{"formula": "Pd₃Ag₂", "sg": "P4/mmm", "case": "(001)-plane biaxial strain: +2%", "xc": "r²SCAN+SOC", "remark": "doubtful", "near-Fermi-level density of states (DOS, window half-width ≈ 0.2 eV) [states/eV per atom]": 0.769}
{"formula": "Au3Cu4In2", "sg": "C2/m", "xc": "SevenNet-l3i5 (machine-learned potential)", "bulk modulus B0 [GPa]": 110}